PBEsol run on monoclinic (P21/c) HfO2 with Al on 6.25% of the cation sites and compensating vacancies on 1.56% of the O sites, clamped to the polar phase's (111) plane at +2% biaxial strain, in its own lowest orientation, one quasi-random Hf30Al2O63 cell (remark: not checked against measurements) finished: minimum pseudocubic lattice parameter = 4.924 Å, intermediate axis length of the pseudocubic unit cell = 5.093 Å, largest of the three pseudocubic cell lengths = 5.261 Å
r2SCAN+rVV10 run on tetragonal ZrO2 in P42/nmc with Ta at 12.5% of the cation sites and cation vacancies at 3.12% of the cation sites for charge neutrality, no applied stress, one SQS realization with cell contents Zr27Ta4O64 (remark: not checked against measurements) finished: minimum pseudocubic lattice parameter = 5.069 Å, intermediate axis length of the pseudocubic unit cell = 5.077 Å, largest of the three pseudocubic cell lengths = 5.202 Å
PBEsol run on polar orthorhombic (Pca21) HfO2 with Mg on 3.12% of the cation sites and compensating vacancies on 1.56% of the O sites, clamped to the polar phase's (111) plane at +3% biaxial strain, in its own lowest orientation, one quasi-random Hf31MgO63 cell (remark: not checked against measurements) finished: minimum pseudocubic lattice parameter = 5.082 Å, intermediate axis length of the pseudocubic unit cell = 5.094 Å, largest of the three pseudocubic cell lengths = 5.295 Å
r2SCAN+rVV10 run on monoclinic (P21/c) HfO2 with Al on 12.5% of the cation sites and compensating vacancies on 3.12% of the O sites, with the dopants clustered on neighbouring sites, stress-free, Hf28Al4O62 cell (remark: not checked against measurements) finished: minimum pseudocubic lattice parameter = 5.072 Å, intermediate axis length of the pseudocubic unit cell = 5.109 Å, largest of the three pseudocubic cell lengths = 5.253 Å
LDA run on monoclinic (P21/c) ZrO2 with Lu on 6.25% of the cation sites and compensating vacancies on 1.56% of the O sites, clamped to the polar phase's (001) plane at 0% biaxial strain, in its own lowest orientation, one quasi-random Zr30Lu2O63 cell (remark: not checked against measurements) finished: minimum pseudocubic lattice parameter = 5.026 Å, intermediate axis length of the pseudocubic unit cell = 5.215 Å, largest of the three pseudocubic cell lengths = 5.251 Å
r2SCAN+rVV10 run on tetragonal (P42/nmc) HfO2 with Mg on 6.25% of the cation sites and compensating vacancies on 3.12% of the O sites, clamped to the polar phase's (111) plane at 0% biaxial strain, in its own lowest orientation, one quasi-random Hf30Mg2O62 cell (remark: not checked against measurements; the tetragonal cell is distorted, and is tetragonal only on average) finished: minimum pseudocubic lattice parameter = 5.043 Å, intermediate axis length of the pseudocubic unit cell = 5.071 Å, largest of the three pseudocubic cell lengths = 5.121 Å
LDA run on Ti-doped tetragonal HfO2 (P42/nmc) with 3.12% of the cation sites substituted, no applied stress, one SQS realization with cell contents Hf31TiO64 (remark: not checked against measurements) finished: minimum pseudocubic lattice parameter = 5.000 Å, intermediate axis length of the pseudocubic unit cell = 5.000 Å, largest of the three pseudocubic cell lengths = 5.098 Å
r2SCAN+rVV10 run on antipolar orthorhombic (Pbca) Hf0.5Zr0.5O2 with S on 3.12% of the anion sites, no applied stress, one SQS realization with cell contents Hf16Zr16O62S2 (remark: not checked against measurements) finished: minimum pseudocubic lattice parameter = 5.040 Å, intermediate axis length of the pseudocubic unit cell = 5.090 Å, largest of the three pseudocubic cell lengths = 5.281 Å
LDA run on tetragonal (P42/nmc) ZrO2 with Gd on 3.12% of the cation sites and F on 1.56% of the anion sites, stress-free, one quasi-random Zr31GdO63F cell (remark: not checked against measurements) finished: minimum pseudocubic lattice parameter = 5.043 Å, intermediate axis length of the pseudocubic unit cell = 5.043 Å, largest of the three pseudocubic cell lengths = 5.121 Å
LDA run on antipolar orthorhombic Pbca ZrO2, polar-phase (001) in-plane lattice, ε∥ = 0%, this phase in its lowest-energy epitaxial orientation (remark: not checked against measurements) finished: minimum pseudocubic lattice parameter = 4.990 Å, intermediate axis length of the pseudocubic unit cell = 5.016 Å, largest of the three pseudocubic cell lengths = 5.213 Å
PBEsol run on lutetium and tantalum co-doped Hf0.5Zr0.5O2, monoclinic P21/c polymorph, 3.12% and 3.12% of cation sites respectively, no applied stress, one SQS realization with cell contents Hf15Zr15LuTaO64 (remark: not checked against measurements) finished: minimum pseudocubic lattice parameter = 5.113 Å, intermediate axis length of the pseudocubic unit cell = 5.194 Å, largest of the three pseudocubic cell lengths = 5.282 Å
PBEsol run on non-polar orthorhombic (Pbcn) HfO2 with Al on 12.5% of the cation sites and Nb on 12.5% of the cation sites, stress-free, one quasi-random Hf24Al4Nb4O64 cell (remark: not checked against measurements) finished: minimum pseudocubic lattice parameter = 4.835 Å, intermediate axis length of the pseudocubic unit cell = 5.116 Å, largest of the three pseudocubic cell lengths = 5.649 Å
LDA run on P42/nmc tetragonal ZrO2, Gd on 6.25% of cation sites, compensating O vacancies on 1.56% of O sites, epitaxially strained to the (001) plane of the polar phase at +2% biaxial strain, in its own lowest-energy orientation, single Zr30Gd2O63 SQS (remark: not checked against measurements; the tetragonal cell is distorted, and is tetragonal only on average) finished: minimum pseudocubic lattice parameter = 5.046 Å, intermediate axis length of the pseudocubic unit cell = 5.143 Å, largest of the three pseudocubic cell lengths = 5.320 Å
HSE06 run on tetragonal ZrO2 (P42/nmc) whose cation sites are 12.5% Gd and 6.25% Ge and whose O sites are 3.12% vacant for charge compensation, no applied stress, one SQS realization with cell contents Zr26Gd4Ge2O62 (remark: not checked against measurements; the tetragonal cell is distorted, and is tetragonal only on average) finished: minimum pseudocubic lattice parameter = 5.108 Å, intermediate axis length of the pseudocubic unit cell = 5.151 Å, largest of the three pseudocubic cell lengths = 5.168 Å
r2SCAN+rVV10 run on Ni-doped monoclinic ZrO2 (P21/c) with Ni on 6.25% of cation sites and charge-compensating vacancies on 3.12% of O sites, no applied stress, one SQS realization with cell contents Zr30Ni2O62 (remark: not checked against measurements) finished: minimum pseudocubic lattice parameter = 5.138 Å, intermediate axis length of the pseudocubic unit cell = 5.200 Å, largest of the three pseudocubic cell lengths = 5.302 Å
r2SCAN+rVV10 run on antipolar Pbca phase of HfO2 with Be substituted on 3.12% of the cation sites and 1.56% of the O sites vacant for charge compensation, no applied stress, one SQS realization with cell contents Hf31BeO63 (remark: not checked against measurements) finished: minimum pseudocubic lattice parameter = 5.006 Å, intermediate axis length of the pseudocubic unit cell = 5.033 Å, largest of the three pseudocubic cell lengths = 5.214 Å